Simulation summary

aqueous reaction C2H8O2Si2 (SMILES C[Si]1(C)O[SiH2]O1) + HF → SiF(CH3)2(OSiH2OH), in pure water, 1 M undissociated molecules, continuum solvation only | r2SCAN-D4/SMD//B3LYP-D4 (remark: checked against only a few measurements; the continuum hydrates HF too weakly) | Gibbs energy of reaction at 25 °C -124.0 kJ/mol
reaction H3PO4(aq) + In(OH)2(OInF2(H2O))(H2O)(aq) → P(O)(OH)2(OInF2(H2O))(aq) + In(OH)3(H2O)(aq), in pure water, 1 M undissociated molecules, continuum solvation only | ωB97M-V/SMD//B3LYP-D4 (remark: checked against only a few measurements) | Gibbs energy of reaction at 25 °C 4.5 kJ/mol | electronic energy of reaction 9.4 kJ/mol
solution-phase reaction SiH(NH2)2(SiH3) + H2O2 → SiH(NH2)2(OSiH3) + H2O (solvent: water), in pure water, 1 M undissociated molecules, continuum solvation only | ωB97M-V/C-PCM//B3LYP-D4 (remark: checked against only a few measurements) | Gibbs energy of reaction at 25 °C -546.0 kJ/mol
the aqueous reaction H2O2 + H6O5Si3 (SMILES O[Si]1(O)O[SiH2]O[SiH2]O1) → Si(OH)2(OOH)(OSiH2OSiH2OH), undissociated molecules at 1 mol/L in pure water, no explicit solvent | ωB97M-V/SMD//B3LYP-D4 (remark: checked against only a few measurements) | Gibbs energy of reaction at 25 °C 37.1 kJ/mol | electronic energy of reaction -4.0 kJ/mol
solution-phase reaction H2O2 + Cd(OH)(SeH)(H2O)2 → H2O + Cd(OH)(OSeH)(H2O)2 (solvent: water), in pure water, 1 M undissociated molecules, continuum solvation only | PBE0-D3(BJ)/SMD//B3LYP-D4 (remark: checked against only a few measurements) | Gibbs energy of reaction at 25 °C -117.0 kJ/mol
aqueous reaction CH3C(O)OOH + H16GeO2Si9 (SMILES [OH][Ge]1([OH])[SiH]2[SiH2][SiH]3[SiH2][SiH]([SiH2]2)[SiH2][SiH]1[SiH2]3) → CH3COOH + H16GeO3Si9 (SMILES [OH][Ge]1([OH])[O][SiH]2[SiH2][SiH]3[SiH2][SiH]([SiH2]2)[SiH2][SiH]1[SiH2]3), in pure water, 1 M undissociated molecules, continuum solvation only | ωB97M-V/SMD//B3LYP-D4 (remark: checked against only a few measurements) | Gibbs energy of reaction at 25 °C -434.7 kJ/mol | electronic energy of reaction -439.5 kJ/mol
solution-phase reaction S(O)2(OH)(OOH) + SiH2(OH)(GeH3) → H2SO4 + SiH2(OH)(OGeH3) (solvent: water), in pure water, 1 M undissociated molecules, continuum solvation only | DLPNO-CCSD(T)/CBS//B3LYP-D4 plus ωB97M-V/SMD solvation (remark: checked against only a few measurements) | Gibbs energy of reaction at 25 °C -488.1 kJ/mol
solution-phase reaction H2O + Al(OH)2(AsH2)(H2O) → AsH3 + Al(OH)3(H2O) (solvent: water), in pure water, 1 M undissociated molecules, continuum solvation only | ωB97M-V/SMD//B3LYP-D4 (remark: checked against only a few measurements) | Gibbs energy of reaction at 25 °C -86.1 kJ/mol | electronic energy of reaction -66.6 kJ/mol
solution-phase reaction HOCl + SiH2(OH)(SiH3) → HCl + SiH2(OH)(OSiH3) (solvent: water), in pure water, 1 M undissociated molecules, continuum solvation only | LC-ωPBE-D3(BJ)/SMD//B3LYP-D4 (remark: checked against only a few measurements) | Gibbs energy of reaction at 25 °C -444.0 kJ/mol
reaction HF + Ga(NH2)2(NH3)(NHGa(NH2)2(NH3)) → GaF(NH2)2(NH3) + Ga(NH2)3(NH3) in aqueous solution, in pure water, 1 M undissociated molecules, continuum solvation only | DLPNO-CCSD(T)/CBS//B3LYP-D4 plus ωB97M-V/SMD solvation (remark: checked against only a few measurements; the continuum hydrates HF too weakly) | Gibbs energy of reaction at 25 °C -70.9 kJ/mol
aqueous reaction H15FSi10 (SMILES F[SiH]1[SiH]2[SiH2][SiH]3[SiH2][SiH]([SiH2]2)[SiH2][SiH]1[SiH2]3) + NH2OH → H18FNOSi10 (SMILES NO[SiH](F)[SiH]1[SiH2][SiH]2[SiH2][SiH2][SiH2][SiH]([SiH2]2)[SiH2]1), in pure water, 1 M undissociated molecules, continuum solvation only | ωB97M-V/SMD//B3LYP-D4 (remark: checked against only a few measurements) | Gibbs energy of reaction at 25 °C -57.5 kJ/mol | electronic energy of reaction -97.1 kJ/mol
solution-phase reaction HCl + Ge(OH)3(NHGeF3) → GeF3Cl + Ge(OH)3(NH2) (solvent: water), in pure water, 1 M undissociated molecules, continuum solvation only | r2SCAN-D4/SMD//B3LYP-D4 (remark: checked against only a few measurements) | Gibbs energy of reaction at 25 °C -19.4 kJ/mol
solution-phase reaction SiF3(CH2Cl) + H2O → CH3Cl + SiF3(OH) (solvent: water), in pure water, 1 M undissociated molecules, continuum solvation only | LC-ωPBE-D3(BJ)/SMD//B3LYP-D4 (remark: checked against only a few measurements) | Gibbs energy of reaction at 25 °C -106.5 kJ/mol
solution-phase reaction H2O2 + Ge(GeH3)3(OGeH3) → H2O + Ge(GeH3)2(OGeH3)2 (solvent: water), in pure water, 1 M undissociated molecules, continuum solvation only | ωB97M-V/C-PCM//B3LYP-D4 (remark: checked against only a few measurements) | Gibbs energy of reaction at 25 °C -361.8 kJ/mol
solution-phase reaction H2O2 + AlCl2(NH2)(H2O) → AlCl2(ONH2)(H2O) + H2O (solvent: water), in pure water, 1 M undissociated molecules, continuum solvation only | ωB97M-V/SMD//B3LYP-D4 (remark: checked against only a few measurements) | Gibbs energy of reaction at 25 °C -92.9 kJ/mol | electronic energy of reaction -110.8 kJ/mol
solution-phase reaction HCl + AlCl2(AsH2)(H2O) → AsH3 + AlCl3(H2O) (solvent: water), in pure water, 1 M undissociated molecules, continuum solvation only | r2SCAN-D4/SMD//B3LYP-D4 (remark: checked against only a few measurements) | Gibbs energy of reaction at 25 °C -107.8 kJ/mol
solution-phase reaction HOCl + SiH2(OH)(PH2) → HCl + SiH2(OH)(OPH2) (solvent: water), in pure water, 1 M undissociated molecules, continuum solvation only | ωB97M-V/SMD//B3LYP-D4 (remark: checked against only a few measurements) | Gibbs energy of reaction at 25 °C -314.1 kJ/mol | electronic energy of reaction -318.5 kJ/mol
solution-phase reaction HBr + Cd(OH)(SH)(H2O)2 → H2S + CdBr(OH)(H2O)2 (solvent: water), in pure water, 1 M undissociated molecules, continuum solvation only | LC-ωPBE-D3(BJ)/SMD//B3LYP-D4 (remark: checked against only a few measurements) | Gibbs energy of reaction at 25 °C -65.6 kJ/mol
solution-phase reaction HOCl + SiH2(OH)(GeH3) → HCl + SiH2(OH)(OGeH3) (solvent: water), in pure water, 1 M undissociated molecules, continuum solvation only | ωB97M-V/C-PCM//B3LYP-D4 (remark: checked against only a few measurements) | Gibbs energy of reaction at 25 °C -376.6 kJ/mol
reaction HF + Zr(OH)3(OZrF2(OH)) → ZrF3(OH) + Zr(OH)4 in aqueous solution, in pure water, 1 M undissociated molecules, continuum solvation only | DLPNO-CCSD(T)/CBS//B3LYP-D4 plus ωB97M-V/SMD solvation (remark: checked against only a few measurements; the continuum hydrates HF too weakly) | Gibbs energy of reaction at 25 °C -33.0 kJ/mol
aqueous reaction H2O2 + Si(OH)3(OSi(OH)2(NHSiH3)) → SiH3(NH2) + Si(OH)2(OOH)(OSi(OH)3), in pure water, 1 M undissociated molecules, continuum solvation only | PBE0-D3(BJ)/SMD//B3LYP-D4 (remark: checked against only a few measurements) | Gibbs energy of reaction at 25 °C -7.9 kJ/mol
solution-phase reaction NH2OH + Si(OH)3(GeH3) → Si(OH)3(ONH2) + GeH4 (solvent: water), in pure water, 1 M undissociated molecules, continuum solvation only | ωB97M-V/SMD//B3LYP-D4 (remark: checked against only a few measurements) | Gibbs energy of reaction at 25 °C -97.6 kJ/mol | electronic energy of reaction -94.4 kJ/mol
solution-phase reaction SiF3(CH2CH3) + H2O → CH3(CH3) + SiF3(OH) (solvent: water), in pure water, 1 M undissociated molecules, continuum solvation only | r2SCAN-D4/SMD//B3LYP-D4 (remark: checked against only a few measurements) | Gibbs energy of reaction at 25 °C -95.1 kJ/mol
solution-phase reaction H2O + Cd(OH)(SH)(H2O)2 → H2S + Cd(OH)2(H2O)2 (solvent: water), in pure water, 1 M undissociated molecules, continuum solvation only | DLPNO-CCSD(T)/CBS//B3LYP-D4 plus ωB97M-V/SMD solvation (remark: checked against only a few measurements) | Gibbs energy of reaction at 25 °C 67.7 kJ/mol